First-principles data

r2SCAN+rVV10 gives gamma-tantalum oxynitride a work of adhesion to Ag(001) by r2SCAN+rVV10 of 0.74 J/m², an energy of the interface with Ag(001) by r2SCAN+rVV10 of 1.72 J/m² and a wetting ratio with Ag(001) by r2SCAN+rVV10 of 0.29.
r2SCAN+rVV10 predicts that Ti3Al2O (P4132) has a work of adhesion to Ag(001) by r2SCAN+rVV10 of 2.59 J/m².
r2SCAN+rVV10 gives Sr4As2O (I4/mmm) a work of adhesion to Ag(001) by r2SCAN+rVV10 of 1.03 J/m².
r2SCAN+rVV10 predicts that Zn2InSbO6 (R3) has a work of adhesion to Ag(001) by r2SCAN+rVV10 of 1.41 J/m² and a wetting ratio with Ag(001) by r2SCAN+rVV10 of 0.55.
r2SCAN+rVV10 predicts that Sr3Cu2Sc2O5S2 (I4/mmm) has a work of adhesion to Ag(001) by r2SCAN+rVV10 of 1.62 J/m², an energy of the interface with Ag(001) by r2SCAN+rVV10 of 0.62 J/m² and a wetting ratio with Ag(001) by r2SCAN+rVV10 of 0.63.
r2SCAN+rVV10 gives Ca3PI3 (I4132) a work of adhesion to Ag(001) by r2SCAN+rVV10 of 0.69 J/m², an energy of the interface with Ag(001) by r2SCAN+rVV10 of 0.98 J/m² and a wetting ratio with Ag(001) by r2SCAN+rVV10 of 0.27.
r2SCAN+rVV10 gives SrCuScTe3 (Cmcm) a work of adhesion to Ag(001) by r2SCAN+rVV10 of 0.78 J/m², an energy of the interface with Ag(001) by r2SCAN+rVV10 of 1.00 J/m² and a wetting ratio with Ag(001) by r2SCAN+rVV10 of 0.31.
r2SCAN+rVV10 predicts that Sr3Si2As4 (C2/c) has a work of adhesion to Ag(001) by r2SCAN+rVV10 of 1.12 J/m².
r2SCAN+rVV10 predicts that Aurivillius-phase SBT (Cmc21) has a work of adhesion to Ag(001) by r2SCAN+rVV10 of 0.87 J/m².
r2SCAN+rVV10 predicts that calcium iodide (P-3m1) has a work of adhesion to Ag(001) by r2SCAN+rVV10 of 0.33 J/m², an energy of the interface with Ag(001) by r2SCAN+rVV10 of 1.03 J/m² and a wetting ratio with Ag(001) by r2SCAN+rVV10 of 0.13.